Calculated properties

Compound; Symmetry; System; Method; Remark; Result
Bi2 K4 Zn1; No. 20; (110) surface plane, terminated by a half-occupied layer of K over K, from the bulk band edges; r2SCAN+rVV10; -; VBM depth below vacuum 2.57 eV
Au2 F8 Zn1; No. 14; F_i; r2SCAN with HSE06 band edges; -; "zero-phonon line energy E_ZPL for capture of a hole by the defect with charge -1 2.10 eV; lattice relaxation energy for hole capture by the -1 charge state 0.69 eV; luminescence band maximum for radiative capture of a hole by the defect with charge -1 1.41 eV; free-to-bound emission linewidth at room temperature (hole capture in charge state -1) 0.46 eV"
In6 O12 Te1; No. 148; (10-11) surface plane, terminated by InO2 over In, from the bulk band edges; r²SCAN; -; VBM depth below vacuum 7.32 eV
cristobalite-type BAsO4; I-4; Si on As's site, in the growth that favours it most; r2SCAN with HSE06 band edges; further charges may be stable; defect formation energy at mid-gap 0.77 eV
Al1 Bi2 Br1 Cl4 Se2; No. 2; (101) surface plane, terminated by a half-occupied layer of Br over Cl, from the bulk band edges; HSE06; -; VBM depth below vacuum 6.93 eV
Ag3 As2 K3; No. 166; Gd_Ag; r2SCAN+rVV10 with HSE06 band edges; -; "number of unpaired electrons outside 4f shells in charge state +2 0.00; number of unpaired electrons outside 4f shells in charge state +1 1"
BaMoxW1−xO4 (x = 0.35); No. 88; random solid solution; r²SCAN; -; formation energy from the elements -2.83 eV atom⁻¹
Ge1 S2; No. 137; F_S, in the growth environment that most promotes this defect; r2SCAN+rVV10 with HSE06 band edges; -; "defect formation energy at the valence band maximum (q = +1) 0.19 eV; defect formation energy at the valence band maximum (q = 0) 1.09 eV; defect formation energy at the valence band maximum (q = -1) 2.45 eV"